Crystal & Symmetry & Method & Remark & Result & measured \\
\hline
Mn$_2$NiRaO$_6$ & Cm, #8 & r²SCAN+U & the magnetic order is undecided & largest atomic moment 2.67 μB; magnetisation 0.34 T; lead of parallel spins over the best other order -19 meV per magnetic atom & - \\
Co$_3$FeMn & R3m, #160 & r²SCAN & - & largest atomic moment 3.35 μB; magnetisation 2.37 T; size of the spin polarisation at Fermi level 44 %; lead of parallel spins over the best other order 177 meV per magnetic atom & - \\
OsLaC$_2$ & Amm2, #38 & r²SCAN & - & net moment 0.00 μB per atom & - \\
Sc$_2$Se$_3$ & Fddd, #70 & r²SCAN & - & density 4.48 g/cm³; energy above competing phases -100 meV/atom; cohesive energy 5.10 eV/atom & density = 4.55 g/cm³ (Sc2S3 type, orthorhombic, 298 K), cohesive energy = 4.91 eV per atom (heats of formation) \\
Tl4SiS4 & I-4 & PBE & - & density 6.14 g/cm³; energy above competing phases 23 meV/atom; cohesive energy 3.28 eV/atom & Tl4SiS4 (monoclinic): density = 6.59 g/cm³ (calculated from lattice parameters, X-ray) \\
FeCoNi2 & P4/mmm & r²SCAN & - & volume 10.9 Å³ per atom & - \\
MnSb$_2$Te$_4$ & R$\bar{3}$m, #166 & r²SCAN & - & energy of formation -0.25 eV per atom & - \\
ReBaO$_3$ & C2/m, #12 & r²SCAN & - & density 7.18 g/cm³; energy above competing phases -14 meV/atom; cohesive energy 5.93 eV/atom & - \\
V$_2$BaO$_4$ & P2$_1$/m, #11 & r²SCAN & - & calculated least direct gap 0.52 eV & - \\
CsHgScTe3 & Cmcm & HSEsol & - & calculated band gap 1.43 eV & - \\
Mo$_2$EuNaO$_8$ & I$\bar{4}$, #82 & r²SCAN & - & energy of formation -2.48 eV per atom & - \\
Bi$_4$La$_2$O$_6$Te$_3$ & C2/m, #12 & r²SCAN+D4 & - & energy of formation -1.78 eV per atom & - \\